Calculated properties

* (1 0 1) AlGa4La5 surface (P4/mmm), slab thickness = 14.6 Å: hybrid DFT (HSE06) computed band-gap energy 0.00 eV
* (1 0 0) TiIn2O3 surface (Pnma), slab thickness = 17.9 Å: DFT (r2SCAN) computed band-gap energy 1.32 eV
* NbW2Ge2Si4 (I4mm): hybrid DFT (HSE06) computed band-gap energy 0.00 eV
* Al2Ag2Y (Fmmm): hybrid DFT (HSE06) computed band-gap energy 0.00 eV